* mono-H-terminated Si(111), one H per top-layer Si, etch step (*Si)2Si(OH)2 + HF(g) → (*Si)SiF(OH)2 + *SiH (HF breaking the Si-Si back bond; once the site has reacted with 1 H2O), 1.15 nm² surface cell: ωB97M-V//r2SCAN+rVV10 (remark: r2SCAN+rVV10 missed its lab check on barriers) activation barrier (from the adsorbed state) 1.72 eV, transition-state energy (relative to the separated reactants) 1.26 eV, reverse barrier 2.51 eV